Calculated properties

HSE gives interstitial F in ZrO2 (space group P42/nmc) a closest fluorine–zirconium distance, charge state +3 of 2.07 Å, a closest fluorine–zirconium distance, charge state +1 of 2.12 Å and a closest fluorine–oxygen distance, charge state -1 of 2.36 Å.